Calculated properties

We ran transition-state theory with Eckart tunneling on PBE0-D3(BJ)//ωB97X-D3(BJ) on the bimolecular gas-phase exchange AlH(CH3)2 + SiF4 → AlH(CH3)F + SiF3CH3 (remark: not checked against measurements) and found that its log10(k∞/cm³ molecule⁻¹ s⁻¹) at 100 °C is -19.4, its log10(k∞/cm³ molecule⁻¹ s⁻¹) at 200 °C is -18.4, its log10(k∞/cm³ molecule⁻¹ s⁻¹) at 300 °C is -17.7 and its log10(k∞/cm³ molecule⁻¹ s⁻¹) at 400 °C is -17.2.
When the gas-phase reaction of (1,3-butadiene)(cyclopentadienyl)rhodium with HBr to form Rh(CH2CHCHCH2)Br and cyclopentadiene is calculated with transition-state theory with Eckart tunneling on r2SCAN-D4//ωB97X-D3(BJ) (remark: the same calculation in ωB97M-V missed its lab check on rates), the log10(k∞/cm³ molecule⁻¹ s⁻¹) at 100 °C is -22.7, the log10(k∞/cm³ molecule⁻¹ s⁻¹) at 200 °C is -20.8, the log10(k∞/cm³ molecule⁻¹ s⁻¹) at 300 °C is -19.6 and the log10(k∞/cm³ molecule⁻¹ s⁻¹) at 400 °C is -18.7.
When the bimolecular gas-phase exchange AlH(CH3)2 + SiCl(CH3)3 → AlH(CH3)Cl + Si(CH3)4 is calculated with transition-state theory with Eckart tunneling on r2SCAN-D4//ωB97X-D3(BJ) (remark: not checked against measurements), the log10(k∞/cm³ molecule⁻¹ s⁻¹) at 100 °C is -27.0, the log10(k∞/cm³ molecule⁻¹ s⁻¹) at 200 °C is -24.6, the log10(k∞/cm³ molecule⁻¹ s⁻¹) at 300 °C is -23.0 and the log10(k∞/cm³ molecule⁻¹ s⁻¹) at 400 °C is -21.8.
When the gas-phase reaction (EtCp)Rh(CO)₂ + HBr → RhBr(CO)2 + EtCpH (EtCpH: 1-ethylcyclopentadiene) is calculated with transition-state theory with Eckart tunneling on PBE0-D3(BJ)//ωB97X-D3(BJ) (remark: the same calculation in ωB97M-V missed its lab check on rates), the log10(k∞/cm³ molecule⁻¹ s⁻¹) at 100 °C is -23.2, the log10(k∞/cm³ molecule⁻¹ s⁻¹) at 200 °C is -21.2, the log10(k∞/cm³ molecule⁻¹ s⁻¹) at 300 °C is -19.9 and the log10(k∞/cm³ molecule⁻¹ s⁻¹) at 400 °C is -19.0.
We ran transition-state theory with Eckart tunneling on PBE0-D3(BJ)//ωB97X-D3(BJ) on the gas-phase ligand exchange BCl2CH2CH3 + Zn(C2H5)2 → BCl(CH2CH3)2 + Zn(C2H5)Cl (remark: not checked against measurements) and found that its log10(k∞/cm³ molecule⁻¹ s⁻¹) at 100 °C is -17.2, its log10(k∞/cm³ molecule⁻¹ s⁻¹) at 200 °C is -16.9, its log10(k∞/cm³ molecule⁻¹ s⁻¹) at 300 °C is -16.7 and its log10(k∞/cm³ molecule⁻¹ s⁻¹) at 400 °C is -16.5.
When the bimolecular gas-phase exchange SiHCl2CH3 + Al(CH3)3 → SiHCl(CH3)2 + Al(CH3)2Cl is calculated with transition-state theory with Eckart tunneling on PW6B95-D3(BJ)//ωB97X-D3(BJ) (remark: not checked against measurements), the log10(k∞/cm³ molecule⁻¹ s⁻¹) at 100 °C is -24.7, the log10(k∞/cm³ molecule⁻¹ s⁻¹) at 200 °C is -22.8, the log10(k∞/cm³ molecule⁻¹ s⁻¹) at 300 °C is -21.5 and the log10(k∞/cm³ molecule⁻¹ s⁻¹) at 400 °C is -20.5.
When the gas-phase silylation Cu(dmap)2 + SiHCl3 → Cu(SiCl3)(dmap) + Hdmap (Hdmap: 1-dimethylamino-2-propanol, dmap: 1-dimethylamino-2-propoxide) is calculated with transition-state theory with Eckart tunneling on PBE0-D3(BJ)//ωB97X-D3(BJ) (remark: not checked against measurements), the log10(k∞/cm³ molecule⁻¹ s⁻¹) at 100 °C is -18.0, the log10(k∞/cm³ molecule⁻¹ s⁻¹) at 200 °C is -17.6, the log10(k∞/cm³ molecule⁻¹ s⁻¹) at 300 °C is -17.3 and the log10(k∞/cm³ molecule⁻¹ s⁻¹) at 400 °C is -17.2.
When the insertion channel of the gas-phase SiF2 + HfF4 reaction leading to Hf(SiF3)F3 is calculated with transition-state theory with Eckart tunneling on CCSD(T)//ωB97X-D3(BJ) (remark: the same calculation in ωB97M-V missed its lab check on rates; a lower saddle may exist; part of the path wasn't followed, so the barrier may be higher; a far lower saddle may exist; overstated, as the saddle lies below the reactants; may be far slower at low pressure; another path may be far faster; its basis overbinds saddles with such heavy atoms, so the barrier is probably too low), the log10(k∞/cm³ molecule⁻¹ s⁻¹) at 100 °C is -13.4, the log10(k∞/cm³ molecule⁻¹ s⁻¹) at 200 °C is -13.4, the log10(k∞/cm³ molecule⁻¹ s⁻¹) at 300 °C is -13.4 and the log10(k∞/cm³ molecule⁻¹ s⁻¹) at 400 °C is -13.4.